DFT results

At the HSE06+D3 level, rhombohedral C₄Cl₃CoO₄Sn (space group R3, No. 146) shows a lowest Γ-point phonon frequency excluding acoustic modes (imaginary reported as negative) of 46.55 cm^-1.
According to SevenNet-l3i5 (machine-learned potential), tetragonal Ba₂Ni₃PdP₈ (space group P4̄m2, No. 115) has a lowest Γ-point phonon frequency excluding acoustic modes (imaginary reported as negative) of 32.02 cm^-1.
At the MACE-MPA-0 (machine-learned potential) level, tetragonal Hg₄SSeTe₂ (space group I4̄, No. 82) shows a lowest Γ-point phonon frequency excluding acoustic modes (imaginary reported as negative) of 19.88 cm^-1.
At the PBEsol level, tetragonal RbZn₄As₃ (space group P4/mmm, No. 123) (remark: doubtful: differences from other cells or methods may come from unequal k-meshes, smearings or other settings) shows a lowest Γ-point phonon frequency excluding acoustic modes (imaginary reported as negative) of 10.91 cm^-1.
According to PET-OMat-S (machine-learned potential), Cs2SCl4Br2 (space group I4/mmm) has a lowest Γ-point phonon frequency excluding acoustic modes (imaginary reported as negative) of 36.14 cm^-1.
At the PET-OMat-S (machine-learned potential) level, monoclinic Hf₂NiSi₂ (space group C2/m, No. 12) shows a lowest Γ-point phonon frequency excluding acoustic modes (imaginary reported as negative) of 93.05 cm^-1.
According to HSE06, tetragonal Co₄ZnGa₃ (space group P4/mmm, No. 123) has a lowest Γ-point phonon frequency excluding acoustic modes (imaginary reported as negative) of 103.6 cm^-1.
According to LDA, cubic CuSnSb (space group F4̄3m, No. 216) has a lowest Γ-point phonon frequency excluding acoustic modes (imaginary reported as negative) of 95.07 cm^-1.
At the SevenNet-0 (machine-learned potential) level, monoclinic La₅LuAs₆ (space group C2/m, No. 12) shows a lowest Γ-point phonon frequency excluding acoustic modes (imaginary reported as negative) of 61.48 cm^-1.
At the LDA level, orthorhombic Ga₂AlN₂P (space group Imm2, No. 44) shows a lowest Γ-point phonon frequency excluding acoustic modes (imaginary reported as negative) of 150.7 cm^-1.
According to PBEsol, orthorhombic Ti₅Ni₆Cu (space group Immm, No. 71) has a lowest Γ-point phonon frequency excluding acoustic modes (imaginary reported as negative) of -80.25 cm^-1.
According to rev-vdW-DF2, trigonal HfS₂ (hafnium disulphide) (space group P3̄m1, No. 164) (at the lattice parameters of HfSe₂) has a lowest Γ-point phonon frequency excluding acoustic modes (imaginary reported as negative) of 133.1 cm^-1.
According to MACE-MPA-0 (machine-learned potential), tetragonal CrFe₅Al₄ (space group P4/mmm, No. 123) has a lowest Γ-point phonon frequency excluding acoustic modes (imaginary reported as negative) of 98.38 cm^-1.
At the MACE-MPA-0 (machine-learned potential) level, Au3NbTe4 (space group P-42m) shows a lowest Γ-point phonon frequency excluding acoustic modes (imaginary reported as negative) of -25.30 cm^-1.
According to PET-OMat-S (machine-learned potential), tetragonal MnNiGe₄ (space group P4/mmm, No. 123) has a lowest Γ-point phonon frequency excluding acoustic modes (imaginary reported as negative) of 45.92 cm^-1.
At the SevenNet-l3i5 (machine-learned potential) level, cubic WCo₄Cu (space group F4̄3m, No. 216) shows a lowest Γ-point phonon frequency excluding acoustic modes (imaginary reported as negative) of 33.32 cm^-1.